According to hybrid DFT (HSE06), the Ti-W-Ni compound Ti2WNi (P4/mmm, #123) has a bulk modulus of 183 GPa.
According to DFT (PBEsol), mercury gold bismuth arsenide (HgAuBi2As2) (Pm, #6) has a mean distance from the Au site to its 6 nearest neighbours of 2.789 Å.